DFT results

formula; symmetry; system; functional; typical nearest-neighbor distance d(Pd–Pd) [angstrom]; typical d_NN(Pd→Ru) [angstrom]; typical d_NN(Pd→Al) [angstrom]; typical nearest-neighbor distance d(Ru–Ru) [angstrom]; typical d_NN(Ru→Al) [angstrom]; typical nearest-neighbor distance d(Al–Al) [angstrom]
RuAl; Pm-3m; randomly placed Pd atoms on Ru sites, 2.8 per 100 lattice sites, or 6% of the Ru sites; DFT-PBEsol; 4.67; 2.94; 2.61; 2.97; 2.56; 2.94